Crystal & Symmetry & System & Theory & Remark & Result \\
\hline
In$_{3}$Li & Pm$\bar{3}$m, No. 221 & on the lattice of YIn3 & PET-OMAD-S (machine-learned potential) & - & polycrystalline shear modulus in the Voigt-Reuss-Hill approximation 10.76 GPa; Young's modulus (Voigt–Reuss–Hill average) 28.95 GPa; elastic stiffness constant C$_{11}$ 46.43 GPa; elastic stiffness constant C$_{12}$ 23.55 GPa; elastic stiffness constant C$_{44}$ 10.33 GPa; Poisson's ratio (Hill) 0.345 \\
Cd6S4SeTe & P3m1 & - & SevenNet-0 (machine-learned potential) & - & polycrystalline shear modulus in the Voigt-Reuss-Hill approximation 13.35 GPa; Young's modulus (Voigt–Reuss–Hill average) 36.50 GPa; elastic stiffness constant C$_{11}$ 63.79 GPa; elastic stiffness constant C$_{12}$ 37.96 GPa; elastic stiffness constant C$_{13}$ 33.86 GPa; elastic stiffness constant C$_{33}$ 72.95 GPa \\
Cu$_{2}$GaO$_{4}$Sc & P$\bar{3}$1m, No. 162 & - & MACE-MPA-0 (machine-learned potential) & - & polycrystalline shear modulus in the Voigt-Reuss-Hill approximation 47.25 GPa; Young's modulus (Voigt–Reuss–Hill average) 126.6 GPa; ω$_{max}$(Γ) of the simulation cell 702.2 1/cm; relative energy E$_{rel}$ (reference: P$\bar{3}$m1 ordering) 8.221 meV/atom \\
TiSiO4 & F-43m & - & MACE-MPA-0 (machine-learned potential) & - & polycrystalline shear modulus in the Voigt-Reuss-Hill approximation 26.73 GPa; Young's modulus (Voigt–Reuss–Hill average) 73.92 GPa; elastic stiffness constant C$_{11}$ 127.2 GPa; elastic stiffness constant C$_{12}$ 94.17 GPa; elastic stiffness constant C$_{44}$ 36.91 GPa; Poisson's ratio (Hill) 0.383 \\
CdCuO$_{2}$ & Pmc2$_{1}$, No. 26 & - & PET-OMat-S (machine-learned potential) & doubtful: it relaxed to a cell whose proportions differ from the given one's by over 8% & polycrystalline shear modulus in the Voigt-Reuss-Hill approximation 16.50 GPa; Young's modulus (Voigt–Reuss–Hill average) 46.21 GPa \\
AgCs$_{2}$I$_{6}$Sb & P4/mmm, No. 123 & - & MACE-MPA-0 (machine-learned potential) & - & polycrystalline shear modulus in the Voigt-Reuss-Hill approximation 7.29 GPa; Young's modulus (Voigt–Reuss–Hill average) 18.80 GPa; elastic stiffness constant C$_{11}$ 39.80 GPa; elastic stiffness constant C$_{12}$ 9.62 GPa; elastic stiffness constant C$_{13}$ 8.08 GPa; elastic stiffness constant C$_{33}$ 15.82 GPa \\
GeMg$_{2}$N$_{4}$Si & Pc, No. 7 & - & PET-OMat-S (machine-learned potential) & - & polycrystalline shear modulus in the Voigt-Reuss-Hill approximation 94.82 GPa; Young's modulus (Voigt–Reuss–Hill average) 236.7 GPa \\
Co$_{3}$MnNi$_{3}$Pt & P$\bar{4}$m2, No. 115 & - & MACE-MPA-0 (machine-learned potential) & - & polycrystalline shear modulus in the Voigt-Reuss-Hill approximation 101.5 GPa; Young's modulus (Voigt–Reuss–Hill average) 257.4 GPa; elastic stiffness constant C$_{11}$ 271.7 GPa; elastic stiffness constant C$_{12}$ 138.1 GPa; elastic stiffness constant C$_{13}$ 141.4 GPa; elastic stiffness constant C$_{33}$ 276.3 GPa \\